First-principles data

We ran RPBE//rev-vdW-DF2 on Mo(cyclo-C(CH2CH2)CHCHCHCH)* → Mo* + cyclo-C(CH2CH2)CHCHCHCH* on Mo(110) (remark: an adsorbate's ring lies on the surface, and has nearly left its metal; the barrier may be far too high, as the path may not begin at the reactant's lowest pose) and found that its activation barrier from the adsorbed reactant is 0.43 eV. We ran rev-vdW-DF2 on the decomposition of surface-bound (CH3)3CNH2 to surface-bound CH3C(CH2)(CH3)NH2 and H on Ru(0001) with 2.0 coadsorbed CH2CHCHCH2 per nm² (1.02 nm² cell) (remark: this method missed its lab check on clean surfaces' barriers) and found that its activation barrier from the adsorbed reactant is 0.76 eV and its energy of the transition state less that on the clean surface, both relative to the gas is 0.56 eV. We ran rev-vdW-DF2 on the decomposition of N2H4* to NH2NH* + H* over Rh(211) in the presence of coadsorbed cyclopentadienyl (Cp) at 1.7 nm⁻² (1.78 nm² cell) (remark: this method missed its lab check on clean surfaces' barriers; the search may have missed a lower arrangement of the layer) and found that its activation barrier from the adsorbed reactant is 0.64 eV and its reverse activation barrier from the separately adsorbed products is 1.12 eV. We ran rev-vdW-DF2 on the reaction (CH3)3CNH2* → CH3C(CH2)(CH3)NH2* + H* on Ir(111) precovered with 7.8 NH per nm² (1.03 nm² cell) (remark: this method missed its lab check on clean surfaces' barriers; the layer has a lower arrangement that the search missed; the barrier may be too high, as the path starts above the reactants' lowest state; the layer rearranges into a higher form than its reference, and a lower one may exist) and found that its activation barrier from the adsorbed reactant is 1.63 eV and its energy of the transition state relative to the gas-phase reactant is 1.00 eV. We ran r2SCAN+rVV10//rev-vdW-DF2 on the reaction CH2CCHCCH* → CH2CCH* + CHC* on Al-terminated NiAl(100) (remark: the same calculation in rev-vdW-DF2 missed its lab check) and found that its activation barrier from the adsorbed reactant is 1.37 eV and its energy of the transition state relative to the gas-phase reactant is -3.48 eV. When the reaction SiH3Cl* → SiH2Cl* + H* on Si-terminated CoSi2(111) precovered with 6.3 CH2CHCH2 per nm² (1.12 nm² cell) is calculated with rev-vdW-DF2 (remark: this method missed its lab check on clean surfaces' barriers; the surface itself rearranges; the barrier may be too high, as the path starts above the reactants' lowest state; the layer rearranges into a higher form than its reference, and a lower one may exist; the search may have missed a lower arrangement of the layer; a lower path may have been missed; DFT didn't follow the whole path), the activation barrier from the adsorbed reactant is 2.11 eV.